Calculated properties

1. thermal ALD of Ru on Ru(0001) from Ru(MeCp)2, then O3, then H2, doses: 10 Pa for 2 s then 100 Pa for 10 s then 100 Pa for 10 s, with 5 s purges: a mean-field microkinetic model on optB88-vdW//rev-vdW-DF2 (worse than guessing on published processes) (remark: this model missed its lab check; the model has no sink for the precursor's carbon, so any that stays limits growth; no growth of Ru, with solid RuO2 favoured; that may be false, as this functional puts deposition too far uphill) net areal density of Ru atoms added per cycle at 100 °C 0.00 atoms/nm²